Calculated properties

Si_i (intralayer) in free-standing monolayer 2H-MoSe2 was studied in dielectric-dependent range-separated hybrid r²SCAN (remark: the same atoms are lower as another defect; such values missed their lab check), where its charge-state transition level (+/0) referenced to the VBM equals 0.16 eV, its charge-state transition level (+/0) under the CBM equals 2.28 eV and its absolute (+1/0) transition level (vacuum level = 0) equals -5.83 eV.
Cd on Si's site in α-quartz SiO2 [P3221] (net spin 1 μB at charge +1 and 0 μB at charge 0) was studied in DFT-r2SCAN (remark: it has rearranged away from the named sites; the same atoms are lower as another defect; this method missed its lab check), where its charge-state transition level (+/0) referenced to the VBM equals 0.63 eV and its charge-state transition level (+/0) under the CBM equals 5.97 eV.
Within DFT-r2SCAN, a Ru substitutional on Al in alpha-aluminum(III) oxide [R-3c] (total spin moment of 1 μB in the 0 charge state and 0 μB in the -1 charge state) (remark: this method missed its lab check) is found to have a charge-state transition level (0/-) referenced to the VBM of 3.68 eV and a charge-state transition level (0/-) under the CBM of 3.47 eV.
A vacancy of O in monoclinic HfO2 [P21/c] (in its lowest form at each charge) was studied in DFT-r2SCAN (remark: not checked against measurements), where its charge-state transition level (2+/+) referenced to the VBM equals 2.85 eV, its d(E_T − E_V)/dp, +2/+1 level equals -10 meV/GPa and its pressure coefficient of the energy separation from the (+2/+1) level up to the CBM equals 16 meV/GPa.
Within DFT-HSE06, a pair made of a substitutional As atom and a substitutional C atom in diamond cubic elemental silicon (total spin moment of 1 μB in the 0 charge state and 0 μB in the -1 charge state) (remark: the pair isn't bound at some charges) is found to have a charge-state transition level (0/-) referenced to the VBM of 0.91 eV and a charge-state transition level (0/-) under the CBM of 0.23 eV.
A pair made of a B substitutional on Si and a Si-site vacancy in zinc-blende SiGe (chemically ordered alloy, most stable configuration at every charge state) was studied in DFT-r2SCAN (remark: the spin is unsure; the pair may not be bound; not checked against measurements), where its charge-state transition level (-/2-) referenced to the VBM equals 0.62 eV, its d(E_T − E_V)/dp, -1/-2 level equals -11 meV/GPa and its pressure coefficient of the energy separation from the (-1/-2) level up to the CBM equals -7 meV/GPa.
Within DFT-HSE06, a Sc substitutional on Si in beta-trisilicon tetranitride (remark: less sure for a partly filled d or f shell; a charge may not be stable; the carriers may be the host's own; the host's gap may be too narrow; not checked against measurements) is found to have a charge-state transition level (-/3-) referenced to the VBM of 5.72 eV and a charge-state transition level (-/3-) under the CBM of 0.05 eV.
free-standing 2H-phase WSe2 monolayer with one Se atom replaced by CN was studied in rev-vdW-DF2 (remark: such values missed their lab check), where its charge-state transition level (+/0) referenced to the VBM equals 0.57 eV, its charge-state transition level (+/0) under the CBM equals 1.02 eV, its absolute (+1/0) transition level (vacuum level = 0) equals -4.74 eV, its charge-state transition level (0/-) referenced to the VBM equals 1.52 eV, its charge-state transition level (0/-) under the CBM equals 0.08 eV and its absolute (0/-1) transition level (vacuum level = 0) equals -3.79 eV.
Within DFT-HSE06, a pair made of an As substitutional on N and a B substitutional on Ga in wurtzite gallium mononitride [P6_3mc] (lowest-energy configuration for each charge state) (remark: not checked against measurements) is found to have a charge-state transition level (+/0) referenced to the VBM of 0.65 eV, a d(E_T − E_V)/dp, +1/0 level of -4 meV/GPa and a pressure coefficient of the energy separation from the (+1/0) level up to the CBM of 42 meV/GPa.
Within r²SCAN with HSE06 band edges + a hydrogenic model with r²SCAN's band mass, a Nb substitutional on Ti in tetragonal lead(II) titanate (remark: less sure for a partly filled d or f shell; the host's gap is unsure; this method missed its lab check) is found to have a charge-state transition level (+/0) referenced to the VBM of 3.04 eV and a charge-state transition level (+/0) under the CBM of 0.01 eV.
Ru on Sr's site in cubic SrTiO3 [Pm-3m] was studied in DFT-HSE06 (remark: less sure for a partly filled d or f shell; the host's gap is unsure), where its charge-state transition level (4+/2+) referenced to the VBM equals 0.83 eV, its charge-state transition level (4+/2+) under the CBM equals 2.50 eV, its charge-state transition level (2+/+) referenced to the VBM equals 1.78 eV, its charge-state transition level (2+/+) under the CBM equals 1.55 eV, its charge-state transition level (+/0) referenced to the VBM equals 2.37 eV and its charge-state transition level (+/0) under the CBM equals 0.96 eV.
Within DFT-HSE06, interstitial C next to interstitial C in C [Fd-3m] (in its lowest form at each charge) is found to have a charge-state transition level (+/0) referenced to the VBM of 0.16 eV, a d(E_T − E_V)/dp, +1/0 level of 2 meV/GPa and a pressure coefficient of the energy separation from the (+1/0) level up to the CBM of 3 meV/GPa.
A P substitutional on Ga in zinc-blende gallium monoarsenide [F-43m] (lowest-energy configuration for each charge state) was studied in DFT-HSE06, where its charge-state transition level (2+/+) referenced to the VBM equals 0.70 eV, its d(E_T − E_V)/dp, +2/+1 level equals 12 meV/GPa and its pressure coefficient of the energy separation from the (+2/+1) level up to the CBM equals 105 meV/GPa.
A pair made of antisite Zn on the Ga sublattice and a H interstitial in monoclinic InGaZnO4 (indium gallium zinc oxide) [P2/m] (ordered cation arrangement, most stable geometry at each charge q) was studied in DD-r²SCAN (remark: not checked against measurements), where its charge-state transition level (+/0) referenced to the VBM equals 0.70 eV, its d(E_T − E_V)/dp, +1/0 level equals -21 meV/GPa and its pressure coefficient of the energy separation from the (+1/0) level up to the CBM equals 44 meV/GPa.
CH_S in free-standing monolayer 1T-SnS2 was studied in rev-vdW-DF2 (remark: such values missed their lab check), where its charge-state transition level (2+/+) referenced to the VBM equals -0.43 eV, its charge-state transition level (2+/+) under the CBM equals 1.92 eV, its absolute (+2/+1) transition level (vacuum level = 0) equals -7.38 eV, its charge-state transition level (+/-) referenced to the VBM equals 0.72 eV, its charge-state transition level (+/-) under the CBM equals 0.76 eV and its absolute (+1/-1) transition level (vacuum level = 0) equals -6.22 eV.
Within DD-RSH-CAM, a Bi substitutional on Zr in zircon-type ZrSiO4 (remark: spin-orbit coupling matters here, and is left out; a charge may not be stable; this method missed its lab check) is found to have a charge-state transition level (+/0) referenced to the VBM of 2.71 eV, a charge-state transition level (+/0) under the CBM of 5.26 eV, a charge-state transition level (0/-) referenced to the VBM of 2.77 eV and a charge-state transition level (0/-) under the CBM of 5.21 eV.
Within G0W0@r²SCAN + r²SCAN relaxation energies, an Al substitutional on C in 3C-carborundum (remark: not converged with the cell's size; not checked against measurements) is found to have a charge-state transition level (0/-) referenced to the VBM of 1.98 eV. When SiC (3C, F-43m) is measured, the defect level above the valence band is 250 meV (for Al, acceptor, approximate value).
Within r²SCAN with HSE06 band edges, a Zr substitutional on Zn in zinc-blende ZnSe [F-43m] (remark: less sure for a partly filled d or f shell; the host's gap may be too narrow) is found to have a charge-state transition level (2+/+) referenced to the VBM of 1.35 eV, a charge-state transition level (2+/+) under the CBM of 1.07 eV, a charge-state transition level (+/0) referenced to the VBM of 2.16 eV and a charge-state transition level (+/0) under the CBM of 0.26 eV.
A W substitutional on Zr in m-zirconium(IV) oxide (total spin moment of 1 μB in the +1 charge state and 2 μB in the 0 charge state) was studied in DFT-HSE06, where its charge-state transition level (+/0) referenced to the VBM equals 3.54 eV and its charge-state transition level (+/0) under the CBM equals 1.75 eV.
A Mo substitutional on B in zinc-blende boron monophosphide [F-43m] was studied in DD-RSH-CAM (remark: less sure for a partly filled d or f shell), where its charge-state transition level (+/0) referenced to the VBM equals 0.80 eV, its charge-state transition level (+/0) under the CBM equals 1.15 eV, its charge-state transition level (0/-) referenced to the VBM equals 1.40 eV and its charge-state transition level (0/-) under the CBM equals 0.55 eV.
Co_S point defect in suspended monolayer 2H-WS2 was studied in r²SCAN+rVV10 + spin-orbit coupling (remark: such values missed their lab check), where its charge-state transition level (+/0) referenced to the VBM equals 0.20 eV, its charge-state transition level (+/0) under the CBM equals 1.51 eV, its absolute (+1/0) transition level (vacuum level = 0) equals -5.52 eV, its charge-state transition level (0/-) referenced to the VBM equals 1.65 eV, its charge-state transition level (0/-) under the CBM equals 0.06 eV and its absolute (0/-1) transition level (vacuum level = 0) equals -4.07 eV.
Within DFT-HSE06, an adatom of Mo on free-standing monolayer h-BN (remark: the electrons may not be bound; such values missed their lab check) is found to have a charge-state transition level (0/-) referenced to the VBM of 5.73 eV and an absolute (0/-1) transition level (vacuum level = 0) of -0.84 eV.
Cd_Ga in free-standing monolayer GaSe was studied in r²SCAN+rVV10 + spin-orbit coupling (remark: such values missed their lab check), where its charge-state transition level (+/0) referenced to the VBM equals -0.08 eV, its charge-state transition level (+/0) under the CBM equals 2.65 eV, its absolute (+1/0) transition level (vacuum level = 0) equals -6.14 eV, its charge-state transition level (0/-) referenced to the VBM equals 0.80 eV, its charge-state transition level (0/-) under the CBM equals 1.77 eV and its absolute (0/-1) transition level (vacuum level = 0) equals -5.26 eV.
O on an outer site of N in free-standing monolayer WSi2N4 was studied in DFT-HSE06 (remark: such values missed their lab check), where its charge-state transition level (+/-) referenced to the VBM equals 1.97 eV, its charge-state transition level (+/-) under the CBM equals 0.67 eV and its absolute (+1/-1) transition level (vacuum level = 0) equals -3.51 eV.
N_S substitutional impurity in free-standing monolayer SnS with a puckered honeycomb lattice was studied in dielectric-dependent range-separated hybrid r²SCAN (remark: such values missed their lab check), where its charge-state transition level (+/0) referenced to the VBM equals 0.72 eV, its charge-state transition level (+/0) under the CBM equals 2.36 eV, its absolute (+1/0) transition level (vacuum level = 0) equals -4.95 eV, its charge-state transition level (0/-) referenced to the VBM equals 1.18 eV, its charge-state transition level (0/-) under the CBM equals 1.91 eV and its absolute (0/-1) transition level (vacuum level = 0) equals -4.50 eV.
A pair made of a C substitutional on O and a F substitutional on O in monoclinic HfZrO4 (hafnium zirconate) [Pc] (chemically ordered alloy, most stable configuration at every charge state) was studied in DFT-r2SCAN (remark: one charge would lose its carrier to a band; not checked against measurements), where its charge-state transition level (-/2-) referenced to the VBM equals 4.67 eV, its d(E_T − E_V)/dp, -1/-2 level equals 19 meV/GPa and its pressure coefficient of the energy separation from the (-1/-2) level up to the CBM equals -6 meV/GPa.
A W interstitial in β-gallium sesquioxide [C2/m] was studied in DD-RSH-CAM (remark: a lower state may be missing; spin-orbit coupling matters here, and is left out; less sure for a partly filled d or f shell; the host's gap may be too wide; this method missed its lab check), where its charge-state transition level (5+/4+) referenced to the VBM equals 3.10 eV and its charge-state transition level (5+/4+) under the CBM equals 2.65 eV.
A La substitutional on Mo in rhombohedral moly disulfide was studied in r²SCAN+rVV10 with HSE06 band edges (remark: less sure for a partly filled d or f shell; a charge may not be stable; this method missed its lab check), where its charge-state transition level (2-/3-) referenced to the VBM equals 1.23 eV and its charge-state transition level (2-/3-) under the CBM equals 0.20 eV.
Within r²SCAN+rVV10, Au on Pt's site beside a vacancy of Se in free-standing monolayer 1T-PtSe2 (remark: an unsure charge correction; such values missed their lab check) is found to have a charge-state transition level (2+/+) referenced to the VBM of -0.79 eV, a charge-state transition level (2+/+) under the CBM of 2.36 eV and an absolute (+2/+1) transition level (vacuum level = 0) of -6.74 eV.
Within DFT-HSE06, Bi_Se substitutional impurity in free-standing monolayer SnSe with a puckered honeycomb lattice (remark: an unsure charge correction; such values missed their lab check) is found to have a charge-state transition level (2+/+) referenced to the VBM of -0.12 eV, a charge-state transition level (2+/+) under the CBM of 1.72 eV and an absolute (+2/+1) transition level (vacuum level = 0) of -4.90 eV.
A S substitutional on O in cubic diindium trioxide (overall spin moment 0 μB when the defect charge is +4, 1 μB when it is +3, metastable arrangement when it is +4) was studied in DFT-HSE06 (remark: the same atoms are lower as another defect; one charge is never the lowest (negative U)), where its charge-state transition level (4+/3+) referenced to the VBM equals 0.57 eV and its charge-state transition level (4+/3+) under the CBM equals 2.03 eV.
A Na interstitial in rutile tin(IV) oxide [P4_2/mnm] was studied in r²SCAN with HSE06 band edges + a hydrogenic model with r²SCAN's band mass (remark: a lower state may be missing; the host's gap may be too narrow), where its charge-state transition level (+/0) referenced to the VBM equals 2.83 eV and its charge-state transition level (+/0) under the CBM equals 0.02 eV.